Computed values

rev-vdW-DF2 gives the band of the umbrella of SiH3 bonded to O (mixed with the Si-O stretch of O bonded to Hf and Si; one mode per cell) at the reacting site after the step Hf-O-H* + SiH3(NiPr2) → Hf-O-SiH3* + HNiPr2 (earlier: HfCl4 binds at O-H and loses Cl as HCl, then H2O replaces the grafted group's Cl with OH, releasing HCl (three times)) on (101)-oriented alpha-cristobalite SiO$_2$ with 4.9 Q3 Si-OH surface sites per nm² (supercell cross-section 1.6 nm²) (remark: such values missed their lab check in r2SCAN+rVV10; the product may have lower forms) a harmonic wavenumber of 941 cm-1.

HSE06 gives oxygen-site bromine (BrO) in baddeleyite-type hafnium oxide (charge +2, spin 1/2, on the O site with 3 Hf at a mean 2.08 Å, about C1 symmetry, nucleus: O with 3 Hf at 2.08 to 2.14 Å, 5.29 Å from the atom with the most spin) (remark: this charge is never the stable one) a net p spin on the atom (in its PAW sphere) of 0.019 electrons.

r2SCAN ΔSCF on r2SCAN+rVV10 geometries gives a C atom (in CH3; bonded to 3 H, and to Al of the surface) of reacted InMe3 (split into C2H6In (on O) and CH3 (on Al)) on bare amorphous Al$_2$O$_3$ substrate (coverage = 0.90/nm2) (remark: its lab check passed, but had no case like this; one small patch, and a learned potential made the glass; other products may be lower) a core-level C 1s binding energy (from the vacuum level of the adsorbate-free surface, calibrated to one measured line) of 289.02 eV.